Simulation summary

crystal	symmetry	system	theory	remark	⁵⁵Mn quadrupole coupling constant CQ [MHz]
rutile SnO2	P42/mnm, No. 136	Mn substitutional on Sn (Mn_Sn), charge 0, spin 3/2, about D2h symmetry, nucleus: Mn with 6 O at 1.94 to 1.96 Å, part of the defect and with the most spin	r2SCAN on HSE06 geometries	not checked against measurements	-7.61